DFT results

Task: estimate the DFT (r2SCAN) result for V2Rh3Ir3 in Amm2.
Answer: CIELAB lightness L* 87, a* value -1, b* (CIELAB color) -1 and chroma in the CIE L*a*b* colour space 2